Simulation summary

| formula | space group | case | functional | remark | E_surf [J/m2] |
|---|---|---|---|---|---|
| K₂PdF₄ (001) | I4/mmm | slab thickness = 19.2 Å | PBE | doubtful: it includes the strain energy of another functional's geometry | 0.20 |